First-principles data

Q: What does HSE06 give for Ag2 S4 W1 Zr1 (P3m1, no. 156) (at 1.5 GPa)?
A: The calculated band gap is 0.00 eV.